one CO2 molecule on free-standing monolayer h-BN with a triangular nine-atom hole (six B and three N) whose 9 rim atoms each carry one H, at the transition state for passing through by HSE06-D3(BJ) on r2SCAN+rVV10 geometries => theoretical gap between the filled and empty levels at Γ (in a periodic sheet of 96 atoms) 5.26 eV